First-principles data

## Mg2GaBiO6 [R3]
r2SCAN results
mean atomic volume: 10.9 Å³/atom

## Zr2TiCo6Sn3 [Immm]
PBEsol+SOC results
net spin moment: 0.50 μ_B/atom

## BaSnN2 [P4/nmm]
PBEsol results
min. optical phonon freq. at Γ (imag. as negative): 79.30 cm-1

## Ba2InO3F [P4/nmm], under biaxial strain of -1% in the (001) plane
r2SCAN results
mean atomic volume: 17.2 Å³/atom

## YAsTe [P4/nmm]
LDA results
calculated VBM–CBM gap: 0.00 eV

## NaCaMgInBr6 [R3]
r²SCAN+SOC results
mean atomic volume: 30.9 Å³/atom

## BaSrCuZn [R3m]
HSE12+SOC results
remark: doubtful
mean magnitude of the group velocity on the Fermi surface: 5.081 10⁵ m/s

## FeTaO4 [F222]
HSE06 results
mean atomic volume: 12.3 Å³/atom

## Ba4Hg [I4/m]
BEEF-vdW results
formation enthalpy: -0.19 eV atom⁻¹

## TiMoNiAl [F-43m]
r2SCAN results
min. optical phonon freq. at Γ (imag. as negative): 186.8 cm-1

## MoRh5 [P-62m]
r2SCAN results
mean atomic volume: 13.9 Å³/atom

## KNaOsO4 [I-4]
optPBE-vdW results
remark: without LO-TO splitting
highest optical phonon frequency at Γ: 847 cm-1

## Sc3InN4 [Pm-3m], at p = 6 GPa
PBEsol results
min. optical phonon freq. at Γ (imag. as negative): 160.9 cm-1
average κL at 300 K: 23.48 W/mK
average lattice thermal conductivity of the isotopically pure crystal at 300 K: 23.51 W/mK

## Mg3N2 [R-3c]
PET-OMAD-S (machine-learned potential) results
mean atomic volume: 12.1 Å³/atom

## In3GaN3Sb [R3m]
r²SCAN+SOC results
density of states N(E) averaged over approximately EF ± 0.2 eV: 0.122 states/eV per atom

## CdZn4SSe4 [Imm2]
PBEsol results
remark: without LO-TO splitting
highest optical phonon frequency at Γ: 292 cm-1

## AlInTe2 [P4/mmm]
HSE06 results
calculated VBM–CBM gap: 0.00 eV

## CrB-type YGe [Cmcm], -3.6% uniaxial strain along [100], other dimensions held
HSE06 results
calculated VBM–CBM gap: 0.00 eV
lab value: unstrained YGe (Cmcm): band gap = 0 eV (metallic, no gap)

## CaCrO4 [I41/amd]
vdW-DF2 results
calculated VBM–CBM gap: 2.05 eV

## V4N2PAs [P-6m2]
PBEsol results
electrical resistivity at 300 K: 37.3 μΩ·cm

## CaBiS2Br [C2/m], +3% biaxial strain in the (010) plane
RS-DDH+SOC results
calculated minimum direct band gap: 2.753 eV

## TaTi2AlB [P4/mmm]
PBEsol results
bulk modulus: 157 GPa

## KGe2H3O5 [P1]
r²SCAN+D3(BJ) results
calculated minimum direct band gap: 2.099 eV

## RuAg4 [R-3m]
PBEsol results
density of states N(E) averaged over approximately EF ± 0.2 eV: 0.689 states/eV per atom
electron spin polarization in an energy window around EF: 3.08 %
G_Hill: 50.18 GPa
Hill Young's modulus EH: 135.4 GPa
C11: 255.4 GPa
C12: 125.1 GPa